Calculated properties

1. gas-phase reaction Rh2Cl6 → 2 RhCl3: ωB97M-V//PBE0-D3(BJ) (remark: not checked against measurements; a ground state's spin is unsure) heat of dissociation at 298 K 191.8 kJ/mol
2. a-In–Ga–Zn–O with cation ratio In:Ga:Zn = 1:3:2, Zn atom (bonded to 5 O; 3.36 Å from the defect) at an O vacancy holding one H (charge -1; as H on metal; the missing O was bonded to 3 Ga; nearest metals Ga at 1.4 Å, In at 2.1 Å, Zn at 2.4 Å, Ga at 3.3 Å and Ga at 3.4 Å): HSE06 on r2SCAN geometries (remark: such values missed their lab check; a learned potential made the glass; metals trap two of the electrons, and in HSE06 such forms are almost never as stable as charge +1) ⁶⁷Zn NMR quadrupolar coupling parameter C_Q -11.0 MHz
3. amorphous indium gallium oxide with an atomic In:Ga ratio of 1:5, Ga atom (neighbours O at 1.91, 1.92, 2.02, 2.09 and 2.25 Å; H at 1.66 Å; nearest metal Ga at 3.02 Å; 1.66 Å from the defect) at interstitial H (charge -1; as H on metal; nearest metals Ga at 1.7 Å, In at 2.3 Å, Ga at 2.5 Å, In at 2.8 Å and In at 3.1 Å): r2SCAN (remark: such values missed their lab check; a learned potential made the glass; usually not the lowest form at this charge) C_Q(⁷¹Ga) 29.9 MHz, EFG asymmetry parameter η 0.59
4. dissociation step *CH₂CO → *CH₂ + *CO on the (111) facet of Ir: rev-vdW-DF2 (remark: this method missed its lab check) E_a from the adsorbed reactant 0.50 eV, transition-state energy referenced to the vapor-phase reactant -1.35 eV